Calculated properties

| Crystal | Space group | System | Functional | Remark | Result |
|---|---|---|---|---|---|
| Ag2Bi2O2SSe | P4mm | - | rVV10 | - | electron band mass 0.19 mₑ |
| Ga2BiAs | R3m | - | r2SCAN meta-GGA | - | DOS near E<sub>F</sub> (about ±0.2 eV) 0.070 states/eV per atom |
| KYSTe | R3m | - | HISS | - | calculated band gap E<sub>g</sub> 2.34 eV |
| Na<sub>2</sub>YScSe<sub>3</sub>S | Pm | - | WC | doubtful: it includes the strain energy of another functional's geometry | excess enthalpy over a mechanical mixture of P2/m Na<sub>2</sub>YScSe<sub>4</sub> and P2/m Na<sub>2</sub>YScS<sub>4</sub> 1.823 meV per atom |
| MgLaAlPb2 | P3m1 | - | PET-OMat-S (machine-learned potential) | - | lowest optical phonon frequency at Γ (imaginary shown as negative) 49.94 cm^-1 |
| Ba<sub>2</sub>P | Fm-3m | - | HSEsol | - | V/N 36.2 Å3/atom |
| BaMgCu<sub>2</sub>Al<sub>2</sub> | P-3m1 | - | r²SCAN-L | - | DOS near E<sub>F</sub> (about ±0.2 eV) 0.461 states/eV per atom |
| ordered Sn<sub>0.25</sub>Ge<sub>0.75</sub> | R-3m | - | r2SCAN meta-GGA | - | V/N 25.8 Å3/atom |
| ordered LiSn<sub>0.5</sub>Ge<sub>0.5</sub>Br<sub>3</sub> | R3 | - | r2SCAN meta-GGA | doubtful: this method may have relaxed the cell to another structure than the given one; without LO-TO splitting | maximum zone-center phonon frequency (no LO-TO splitting) 264 cm^-1 |
| BaCF | C2/m | - | BEEF-vdW | - | V/N 22.4 Å3/atom |
| Ti<sub>5</sub>Sn | Cmmm | - | r2SCAN meta-GGA | without LO-TO splitting | maximum zone-center phonon frequency (no LO-TO splitting) 284 cm^-1 |
| ZrVB<sub>4</sub> | P6/mmm | (1+1) SL | DFT (PBEsol) | - | 300 K lattice-scattering resistivity along c 10.67 micro-ohm cm; electron-phonon interaction constant lambda 0.322; electron mean free path at room temperature 12.31 nm |